According to PBEsol (partly with r2SCAN force constants) + T-matrix and Boltzmann transport, a Hf_Ga center in monoclinic Ga2O3 (octahedral Ga site, charge +1, no free-carrier scattering, 1e20 defects/cm³) (remark: the same calculation in r2SCAN missed its lab check on dopants that give free carriers; the defect's scattering is probably a little low) has an average rate of phonon scattering by defects at 1.5 THz of 4.9 ns⁻¹, an average rate of phonon scattering by defects at 2 THz of 60 ns⁻¹, an average rate of phonon scattering by defects at 3 THz of 95 ns⁻¹, an average rate of phonon scattering by defects at 4 THz of 62 ns⁻¹ and an average rate of phonon scattering by defects at 6 THz of 42 ns⁻¹.

According to LAK on r2SCAN geometries, a Zn atom (bonded to 5 O; to 6 O without the defect; 2.57 Å from the defect) at an O vacancy holding two H (charge +2; as one H on metal and a hydroxyl; the missing O was bonded to 1 In, 1 Ga and 1 Zn; nearest metals Ga at 1.8 Å, In at 2.4 Å, Zn at 2.5 Å, Zn at 3.0 Å and Ga at 3.6 Å) in amorphous InGaZnO4 (remark: such values missed their lab check; a learned potential made the glass) has a zinc-67 quadrupolar coupling C_Q of -24.1 MHz.